{"compound": "gas-phase reaction SbMe2(NH2) → SbMe2 + NH2", "method": "a collision-limit estimate on ωB97M(2)//PBE0-D3(BJ)", "remark": "not checked against measurements", "log10 k∞ (s⁻¹), upper bound, 200 °C": -13.3, "log10 k∞ (s⁻¹), upper bound, 300 °C": -8.0, "log10 k∞ (s⁻¹), upper bound, 400 °C": -4.2}
{"compound": "transition state 3 for aqueous-phase rupture of the Si–N bond by OH⁻ in a Si(NH2)3-NHSi(NH2)3 cluster representing silicon nitride", "system": "3 further explicit waters, etchant at 1 mol/L, associative path; at this point: H transfer", "method": "B3LYP-D4/C-PCM", "internuclear distance of the scissile Si–N bond to the leaving group [angstrom]": 1.899, "absolute value of the imaginary frequency [cm^-1]": 946}
{"compound": "aqueous half-reaction [VO(OH)2(H2O)2] + H2O + H⁺ + e⁻ ⇌ [V(OH)3(H2O)3]", "method": "ωB97M-V/SMD//B3LYP-D4 with no outer waters", "remark": "this method missed its lab check; the method's mean absolute error on like measurements is 0.49 V", "standard potential E° vs. SHE [V]": 0.25}
{"compound": "α-cristobalite SiO2(101) with 4.9 single Si-OH groups per nm²", "system": "etch step (*O)3Si(OH) + HF(g) → (*O)2SiF(OH) + *OH (HF breaking the Si-O back bond, with a neighbouring group of the surface as the proton's relay), 1.63 nm² surface cell", "method": "rev-vdW-DF2//r²SCAN+rVV10", "remark": "not checked against measurements", "energy of adsorption before the reaction step (negative if bound) [eV]": -0.65, "ΔE_rxn (separated reactants → product) [eV]": 0.30, "energy change of reaction from isolated reactants to product, best site found [eV]": -0.33}
{"compound": "Re2C", "space_group": "P63/mmc, #194", "method": "HSE06", "remark": "not checked against measurements", "specific Sharvin conductance, (0001) plane [×10¹⁵ S/m²]": 0.888, "specific Sharvin conductance, (10-10) plane [×10¹⁵ S/m²]": 0.494, "specific Sharvin conductance, (11-20) plane [×10¹⁵ S/m²]": 0.490, "specific Sharvin conductance, (10-11) plane [×10¹⁵ S/m²]": 0.553, "ballistic conductance per area, mean over all planes [×10¹⁵ S/m²]": 0.671}
{"compound": "deprotonation of [Ta(C3H2O4)(OH)3(H2O)] to [TaO(C3H2O4)(OH)2(H2O)]⁻ and H⁺ in aqueous solution", "system": "ligand, in any protonation state: malonate", "method": "r²SCAN-D4/SMD//B3LYP-D4 with 12 explicit outer waters", "remark": "the same calculation in ωB97M-V/SMD missed its lab check; the method's mean absolute error on like measurements is 2.6 log units", "dissociation constant (pKa, 25 °C)": 1.9}
{"compound": "Si46N32C26H28 model of a-SiCN:H at 21 at% H", "system": "reaction Si-N + H2O → Si-OH + H-N of one molecule with one Si-N bond, scission of a representative 1.79 Å bond, with 4 N around the attacked silicon and 3 Si around the leaving nitrogen, whose other bonds lie 115° and 124° from it", "method": "r²SCAN+rVV10", "remark": "barely checked against measurements; the glass is a bond-switching model; other bonds change too; this glass's gap and easiest reactions may be those of defects; probably about 0.2 eV too low, to judge by coupled cluster on molecules; includes the molecule's move from another atom, where it may react more easily", "activation energy relative to the molecule's lowest-energy state next to the bond [eV]": 1.47}
{"compound": "bare Cu(111)", "system": "tetrakis(tert-butoxo)hafnium adsorbed on a full inhibitor layer of aniline (bound by aniline → C6H6N* + ½ H2; 5.4 per nm²), less one molecule per cell,, 1.48 nm² cell", "method": "rev-vdW-DF2//r²SCAN+rVV10", "remark": "not checked against measurements", "energy of molecular adsorption, with negative values meaning bound [eV]": -0.73}
{"compound": "Hf0.5Zr0.5O2:Ti (Pca2₁, Ti on 6.25% of cation sites)", "system": "(111) film, -3% biaxial strain, Hf15Zr15Ti2O64 SQS cell, homogeneous polarization switching with polar and spacer layers interchanged", "method": "LDA", "remark": "the same calculation in r2SCAN+rVV10 missed its lab check; real films switch at far lower fields", "intrinsic Ec from the steepest slope of the path (forward) [MV/cm]": 9.1, "intrinsic Ec from the steepest slope of the path (backward) [MV/cm]": 9.2}
{"compound": "reaction Cu(iPr-amd)* → Cu(CH3CH(CH2)NC(CH3)NCH(CH3)CH3)* + H* on Al-terminated θ-CuAl2(001) precovered with 21.9 Cu per nm²", "system": "1.83 nm² cell, iPr-amd: N,N'-diisopropylacetamidinate", "method": "optB88-vdW//rev-vdW-DF2", "remark": "the same calculation in rev-vdW-DF2 missed its lab check on clean surfaces' barriers; the surface itself rearranges; counts from the reactant's rearranged layer; the top may be too high, as its layer is in a higher form than the reactant's; the layer is metastable; the clean surface was searched harder than the layer", "ΔEa,app (covered − clean), with gas-phase reference states [eV]": -0.20}
{"compound": "amorphous Si3N4, surface groups: 4.3 NH2/nm² + 4.3 NH/nm²", "system": "reaction N-H* + AlHMe2 → N-AlMe2* + H2 (AlHMe2 = hydridodimethylaluminium), 1.16 nm² supercell", "method": "HSE06-D3(BJ)//r²SCAN+rVV10", "remark": "not checked against measurements; its edge-sharing tetrahedra may be unusually reactive; one patch of a glass that a learned potential made; the gaseous product is hardly bound there; the slab has a lower form", "ΔEr for forming the adsorbed products from the non-interacting reactants [eV]": -1.29}
{"compound": "amorphous Al2O3 with 7.2 OH groups/nm²", "system": "Nb atom (bonded to 5 Cl, and to O of the surface) of intact adsorbed NbCl5, surface coverage 0.90 nm⁻²", "method": "HSE06 ΔSCF on r²SCAN+rVV10 geometries", "remark": "its lab check passed, but had no case like this; one small patch, and a learned potential made the glass; the surface is metastable, as it has a lower form; its calibration, in a metal, may not carry over; less sure, as electrons probably drifted into a level that the hole pulls down; less sure for a transition metal in a compound", "Nb 3d5/2 binding energy (referenced to the vacuum level of the adsorbate-free surface, calibrated to one measured line) [eV]": 213.19}
{"compound": "wurtzite ZnO(0001) thin-film capacitor with its top and bottom Rh(111) electrodes shorted together", "system": "monodomain ferroelectric 8 cation layers thick, fcc Rh constrained to its in-plane lattice, abrupt interfaces", "method": "r²SCAN+rVV10", "remark": "the same calculation in HSE06 missed its lab check; carriers spilled into the film in r2SCAN+rVV10, so barriers and fields reflect a pinned band edge, not the interface", "n-type Schottky barrier with polarisation pointing away from the interface [eV]": -0.36, "EC − EF at the interface that the polarisation points towards [eV]": 0.34, "p-type Schottky barrier with polarisation pointing away from the interface [eV]": 1.54, "hole injection barrier at the electrode to which the polarization points [eV]": 0.84}
{"compound": "the gas-phase dissociative ionization e⁻ + BCl3(thf) → BCl2(thf) + Cl⁺ + 2 e⁻", "system": "thf: tetrahydrofuran", "method": "ωB97M-V//ωB97X-D3(BJ)", "remark": "not checked against measurements", "thermochemical threshold at 0 K [eV]": 18.12}
{"compound": "α-AlF3(01-12) at the pentacoordinated surface site", "system": "vacancy left by removing a top Al atom (originally bonded to 5 F) and 3 F, 1.92 nm² surface cell", "method": "ωB97M-V//r²SCAN+rVV10", "remark": "not checked against measurements", "change in energy once the other metal atoms can change sites [eV]": -0.37}
{"compound": "missing oxygen atom in amorphous In-Ga oxide with an In-to-Ga atomic ratio of 1:2", "system": "N = 180 atoms, sample 1", "method": "HSE06", "remark": "a learned potential made the glass; not checked against measurements; the RPA puts such levels lower in energy; corrected for the glass's own relaxation", "energy of the conduction band minimum relative to the (+2/0) transition level, between each charge state's most favourable site [eV]": -0.22}
{"compound": "an extra Ru atom in borophosphosilicate glass with three B and two P to 14 Si", "system": "charge 0, mean over cells' lowest sites", "method": "r2SCAN", "remark": "not checked against measurements; the glass is a bond-switching model", "E_sol vs. bulk Ru [eV]": 4.15, "solution energy relative to an isolated Ru atom [eV]": -2.12}
{"compound": "amorphous Ta2O5 with 4.7 OH per nm²", "system": "bis(ethylcyclopentadienyl)ruthenium adsorbed on a full inhibitor layer of (dimethylamino)trimethylsilane (bound by SiMe3(NMe2) + H* → SiC3H9* + C2H7N; 3.9 per nm²), less one molecule per cell,, 1.27 nm² cell", "method": "transition-state theory on optB88-vdW//r²SCAN+rVV10", "remark": "not checked against measurements; crowded by its periodic images; one patch of a glass that a learned potential made; the slab has a lower form; with estimated vibrations", "Arrhenius parameter Ea of molecular desorption at 250 °C [eV]": 0.89, "decadic logarithm of the molecular desorption rate constant in s⁻¹ at 150 °C": 7.6, "decadic logarithm of the molecular desorption rate constant in s⁻¹ at 250 °C": 9.7, "decadic logarithm of the molecular desorption rate constant in s⁻¹ at 350 °C": 11.0}
{"compound": "bare molybdenum(110)", "system": "MoO2Cl2 adsorbed on a full inhibitor layer of hexanethiol (bound by HexSH → C6H13* + S* + ½ H2; 2.6 per nm²), less one molecule per cell,, 1.54 nm² supercell", "method": "r²SCAN+rVV10", "remark": "not checked against measurements; the inhibitors move aside, over an unknown barrier", "energy of molecular adsorption, with negative values meaning bound [eV]": -4.65}
{"compound": "adsorbate-free Si(001)-(2×1) strained biaxially by +1.5% in the surface plane", "system": "reaction In (second layer) + Si (top layer) → In (top layer) + Si (second layer) (direct exchange between the top two layers; the two bonded atoms swap places directly, with no adatom or vacancy to help), 2.44 nm² surface cell", "method": "r²SCAN+rVV10", "lower bound on the imaginary vibrational wavenumber of the transition state [cm^-1]": 122}
{"compound": "GaN", "space_group": "P63mc, #186", "system": "ordered Al-for-Ga substitution (1 per 4 Ga sites), wurtzite-type, uncharged Ga3AlN4 cell with P3m1 symmetry, Al ordered into full (0001) monolayers, shear plane (10-10), shear direction [-12-10], stress-free in all other components", "method": "PBEsol", "τ_true at shear strain γ = 21% [GPa]": 17.8, "τ_true at shear strain γ = 24.5% [GPa]": 18.7, "τ_true at shear strain γ = 26.3% [GPa]": 18.8, "τ_true at shear strain γ = 28% [GPa]": 18.7, "τ_true at shear strain γ = 29.8% [GPa]": 18.3, "τ_true at shear strain γ = 31.5% [GPa]": 17.5}
{"compound": "diamond cubic Si", "space_group": "Fd-3m, #227", "system": "O_{Si} defect, charge 0, C2v symmetry, local vibrational mode: the 2nd highest of 2, mostly of atoms other than the defect's O", "method": "RPBE at r²SCAN's lattice", "vibrational wavenumber in the harmonic approximation using a cell with 64 sites and a single k point [cm^-1]": 520}
{"compound": "Al on the Hf sublattice paired with a missing O atom at the 180° ferroelectric domain wall on (010) in polar orthorhombic (Pca2₁) HfO2", "system": "tetragonal mode preserved across the wall, polar layers in registry, charge state +1, defect pair at (0, 0, 0) and (-0.25, -0.25, -0.25) in the nonpolar parent cell, 3-fold coordinated O site, one pair per 53 Å² of wall, wall motion with O remaining inside its cation tetrahedron", "method": "PBEsol on r²SCAN+rVV10 geometries", "remark": "not checked against measurements; the defect partly reverses its neighbours; the wall slides freely from some places; only estimated from the clean wall's barrier; uncorrected for its images' field, which can attract the wall", "overall energy barrier for the domain wall to pass the defect, easier direction [eV]": 1.118, "overall activation energy for the domain wall to cross the defect, harder direction [eV]": 1.798}
{"compound": "reaction GaCl(OH)⁺(g) → GaCl(g) + OH⁺(g)", "method": "ωB97M-V//ωB97X-D3(BJ)", "remark": "not checked against measurements", "dissociation energy D_0 [eV]": 6.99}
{"compound": "β-Ga2O3 (C2/m) with Si on 1.67% of the Ga sites (6.3×10²⁰ cm⁻³)", "system": "periodic array of neutral dopants, site beside 4 O, at the undoped r2SCAN lattice, no spin-orbit coupling", "method": "TASK on r²SCAN geometries", "remark": "not checked against measurements", "penetration of the Fermi level into the conduction band [eV]": 0.770}
{"compound": "β-PdZn", "space_group": "P4/mmm, #123", "method": "r²SCAN + Boltzmann transport", "remark": "this method missed its lab check", "ρa(295 K), phonon-limited [micro-ohm cm]": 4.92, "ρc(295 K), phonon-limited [micro-ohm cm]": 2.62, "directionally averaged electron-phonon resistivity at 295 K [micro-ohm cm]": 3.81}
{"compound": "[MoO2(H2O)4]2+ cation in aqueous media", "system": "distorted octahedral, S = 0", "method": "B3LYP-D4/C-PCM with no outer waters", "length of the terminal Mo–oxo bond [angstrom]": 1.677, "d_min(Mo–OH2) [angstrom]": 2.088, "d_max(Mo–OH2) [angstrom]": 2.230}
{"compound": "interstitial O in amorphous In-Ga-Zn oxide (In:Ga:Zn = 3:1:1)", "system": "at a site where it rests at charge 0 as a peroxide ion, with O bonded to Ga at 2.08 Å, In at 2.11 Å, and O bonded to In at 2.18 Å, In at 2.24 Å, In at 2.43 Å", "method": "HSE06 (relaxed in HSE06)", "remark": "a learned potential made the glass; not checked against measurements, and a related check on crystals missed; one site in one model; a lower form of another sort isn't counted", "effective electron–electron correlation energy U [eV]": -0.48}
{"compound": "bare C54-TiSi2(001)", "system": "reaction HfCp(NMe2)3 → Hf(C5H5)(NMe2)2* + NMe2* (HfCp(NMe2)3 = (cyclopentadienyl)tris(dimethylamido)hafnium), 1.57 nm² cell", "method": "rev-vdW-DF2//r²SCAN+rVV10", "remark": "r2SCAN+rVV10 missed its lab check on barriers; a higher saddle may lie on the way; other bonds change too; the slab has a lower form", "transition-state energy relative to the separated reactants [eV]": -2.16, "largest barrier from a minimum on the path itself [eV]": 0.07}
{"compound": "[LaF4(H2O)3]− in water", "system": "distorted pentagonal bipyramidal, singlet", "method": "ωB97M-V/SMD//B3LYP-D4 with no outer waters", "lowest Wiberg index of any lanthanum–fluorine bond": 0.41, "maximum La–F bond order (Wiberg)": 0.50, "smallest Wiberg bond order among the La–OH2 bonds": 0.14, "maximum La–OH₂ Wiberg bond index": 0.17}
{"compound": "single gas-phase pair of neutral Sc and Ti atoms", "system": "vs. Ecm, classical scattering on the repulsive part of V(r), lowest state found", "method": "scalar-relativistic r²SCAN", "remark": "not checked against measurements", "diffusion cross section at 100 eV [Å²]": 3.20, "diffusion cross section at 300 eV [Å²]": 1.88, "diffusion cross section at 1000 eV [Å²]": 0.968, "diffusion cross section at 3000 eV [Å²]": 0.452}
{"compound": "zinc-blende AlAs", "system": "O_{As} defect, defect charge -1, O in a relaxed off-site position, scattering by free carriers excluded, 1e20 defects per cm³", "method": "r²SCAN + T-matrix and Boltzmann transport", "remark": "this method missed its lab check on dopants that give free carriers; the defect's scattering is probably a little low", "reduction in lattice thermal conductivity at 300 K [%]": 69, "extra thermal resistivity at T = 300 K [m K/kW]": 22}